DFT results

We ran PBEsol on a neutral H interstitial in HgSe (space group I-4m2) (under -0.75% of biaxial strain in the (001) plane, 32-atom cell) and found that its largest displacement magnitude among host-lattice atoms is 0.698 Å.
When neutral interstitial S (Sᵢ) in orthorhombic I₂SSb₂Se (space group Pmn2₁, No. 31) (periodic cell with 24 atoms) is calculated with PBE+D3(BJ), the largest displacement magnitude among host-lattice atoms is 1.334 Å.
We ran PBEsol on a neutral H interstitial (Hᵢ) in monoclinic GeIn₂O₇Si (space group Cm, No. 8) (periodic cell with 33 atoms) and found that its largest displacement magnitude among host-lattice atoms is 0.890 Å.
When a neutral O interstitial (Oᵢ) in trigonal MoN₂Nb (space group P3m1, No. 156) (periodic cell with 32 atoms) is calculated with PBE, the largest displacement magnitude among host-lattice atoms is 0.650 Å.
When a neutral Al interstitial in Al2GaP3 (space group P3m1) (24-atom cell) is calculated with PBE, the largest displacement magnitude among host-lattice atoms is 0.182 Å.
When a neutral Cu vacancy in gamma-TiCu (space group P4/nmm) (32-atom cell) is calculated with PBE, the largest displacement magnitude among host-lattice atoms is 0.072 Å.
We ran LDA on a neutral Li interstitial (Liᵢ) in rhombohedral CGeSi₂ (space group R3m, No. 160) (periodic cell with 32 atoms) and found that its largest displacement magnitude among host-lattice atoms is 0.096 Å.
We ran rev-vdW-DF2 on a neutral F interstitial (Fᵢ) in hexagonal Cl₂Sb₂WZr (space group P6̄m2, No. 187) (periodic cell with 24 atoms) and found that its largest displacement magnitude among host-lattice atoms is 0.158 Å.
When neutral interstitial As (Asᵢ) in tetragonal AsCuMg (space group P4/nmm, No. 129) (periodic cell with 24 atoms) is calculated with PBE, the largest displacement magnitude among host-lattice atoms is 0.638 Å.
When neutral interstitial N (Nᵢ) in trigonal ordered In₀.₅Al₀.₅N (space group P3m1, No. 156) (periodic cell with 36 atoms) is calculated with PBEsol, the largest displacement magnitude among host-lattice atoms is 0.723 Å.
We ran PBEsol on a neutral O interstitial (Oᵢ) in rhombohedral Al₂CS (space group R3m, No. 160) (periodic cell with 28 atoms) and found that its largest displacement magnitude among host-lattice atoms is 0.526 Å.
We ran PBE on a neutral Zn interstitial in MgZn4O5 (space group R3m) (30-atom cell) and found that its largest displacement magnitude among host-lattice atoms is 0.759 Å.